Simulation summary

At the DFT-r2SCAN level, Ti_Si at the Σ9 (221)[1-10] STGB in fluorite-type CoSi2 (2.36 solute atoms per nm²) (remark: the solute changed the boundary's structure) shows a closest Ti-Co approach of 2.48 Å, a closest Ti-Si approach of 2.55 Å, a Bader charge of the Ti solute of 1.36 e and a dilation normal to the GB plane relative to the clean GB of -0.10 Å.